When EuICl (Pmmn) is calculated with r2SCAN+rVV10, the density is 4.43 g/cm³, the energy above competing phases is 161 meV/atom and the cohesive energy is 3.94 eV/atom.
We ran DFT-r2SCAN on Ta3Sb5O16 (P1) and found that its density is 7.07 g/cm³, its energy above competing phases is 55 meV/atom and its cohesive energy is 5.52 eV/atom.
When Nb2KN3 (R-3m) is calculated with DFT-r2SCAN, the density is 5.92 g/cm³, the energy above competing phases is 177 meV/atom, the cohesive energy is 5.62 eV/atom and the states at Fermi level is 0.34 per eV per atom.
We ran DFT-r2SCAN on LaTaO4 (Cmc21) and found that its density is 7.76 g/cm³, its energy above competing phases is -49 meV/atom and its cohesive energy is 7.39 eV/atom.
We ran r2SCAN+U on Ni4CuO5 (I4/m) and found that its density is 6.80 g/cm³ and its energy above competing phases is 35 meV/atom.
When Al6ZnOs4Ge (P2) is calculated with DFT-r2SCAN, the density is 10.61 g/cm³, the energy above competing phases is 37 meV/atom and the cohesive energy is 5.40 eV/atom.
When Sr2Li2IF5 (P4/nmm) is calculated with DFT-r2SCAN, the density is 4.13 g/cm³, the energy above competing phases is 51 meV/atom and the cohesive energy is 4.67 eV/atom.
We ran r2SCAN+U on vanadyl molybdate (C2/m) and found that its density is 4.09 g/cm³ and its energy above competing phases is 38 meV/atom.
In experiments on LuVO4 (zircon type, I41/amd), the density is 6.23 g/cm³. We ran DFT-r2SCAN on scheelite-type lutetium orthovanadate and found that its density is 7.06 g/cm³, its energy above competing phases is 20 meV/atom and its cohesive energy is 6.59 eV/atom.
When MoNb5Ag4O15F5 (P1) is calculated with r2SCAN+rVV10, the density is 5.99 g/cm³, the energy above competing phases is 41 meV/atom and the cohesive energy is 5.68 eV/atom.
When InYTe2 (R-3m) is calculated with r2SCAN+rVV10, the density is 5.73 g/cm³, the energy above competing phases is 19 meV/atom and the cohesive energy is 4.14 eV/atom.
When V6LuS8 (P2/c) is calculated with DFT-r2SCAN, the density is 4.73 g/cm³, the energy above competing phases is 32 meV/atom and the cohesive energy is 5.19 eV/atom.
When Bi2Cu3Pt2Sb4 (P-3m1) is calculated with r2SCAN+D4, the density is 10.39 g/cm³ and the states at Fermi level is 0.35 per eV per atom.
When Al3FeNb2 (P6_3/mmc) is calculated with DFT-r2SCAN, the density is 5.91 g/cm³, the energy above competing phases is -30 meV/atom, the cohesive energy is 5.13 eV/atom and the states at Fermi level is 0.34 per eV per atom.
We ran r2SCAN+U on ordered W0.5Mo0.5O3 (P2_1/c) and found that its density is 5.59 g/cm³ and its energy above competing phases is 32 meV/atom.
When Pt3NiW2 (Pmmm) is calculated with DFT-r2SCAN, the density is 19.34 g/cm³, the energy above competing phases is 18 meV/atom, the cohesive energy is 6.54 eV/atom and the states at Fermi level is 0.54 per eV per atom.
When BiLa3O3 (C2/m) is calculated with DFT-r2SCAN, the density is 7.10 g/cm³, the energy above competing phases is -25 meV/atom and the cohesive energy is 6.25 eV/atom.
When Cu2MgTiO4 (C2/c) is calculated with DFT-r2SCAN, the density is 4.84 g/cm³, the energy above competing phases is 16 meV/atom and the cohesive energy is 5.40 eV/atom.
When SnTiPbO6 (Pca2_1) is calculated with r2SCAN+rVV10, the density is 7.40 g/cm³, the energy above competing phases is 10 meV/atom and the cohesive energy is 5.29 eV/atom.
When ZnCuNiLiSb2 (P4/nmm) is calculated with r2SCAN+rVV10, the density is 7.23 g/cm³, the energy above competing phases is 62 meV/atom, the cohesive energy is 3.24 eV/atom and the states at Fermi level is 0.33 per eV per atom.
In the lab, RbAu (CsCl type, Pm-3m) shows a density of 6.78 g/cm³. When rubidium auride (P6_3/mmc) is calculated with DFT-r2SCAN, the density is 4.45 g/cm³, the energy above competing phases is 156 meV/atom and the cohesive energy is 2.26 eV/atom.
When HfSr2GeO6 (Fm-3m) is calculated with DFT-r2SCAN, the density is 7.04 g/cm³, the energy above competing phases is 8 meV/atom and the cohesive energy is 6.17 eV/atom.
We ran DFT-r2SCAN on Ti19CuN20 (Imma) and found that its density is 5.48 g/cm³, its cohesive energy is 6.54 eV/atom and its states at Fermi level is 0.36 per eV per atom.
When RePt8 (I4/mmm) is calculated with DFT-r2SCAN, the density is 21.21 g/cm³, the cohesive energy is 5.94 eV/atom and the states at Fermi level is 1.133 per eV per atom.